Calculated properties

| formula | case | theory | remark | ground-state partial charge on O from Bader analysis [e] | final-state partial charge on O from Bader analysis, including the charge of the core hole [e] |
|---|---|---|---|---|---|
| α-cristobalite SiO2(101) slab with single (Q3) silanols at a coverage of 4.9 nm⁻² | surface O atom (bonded to H and Si, and to Hf of the adsorbate; donating an H bond to Cl; 0.2 Å above the adsorbate-free surface's top heavy atom) beside the adsorbed product of the step Ta-O-H* + HfCl4 → Ta-O-HfCl3* + HCl (earlier: TaCl5 binds at O-H and loses Cl as HCl, then H2O replaces the grafted group's Cl with OH, releasing HCl (four times)), coverage 0.61 per nm² | r2SCAN on r2SCAN+rVV10 geometries | the product may have lower forms | -1.48 | -0.90 |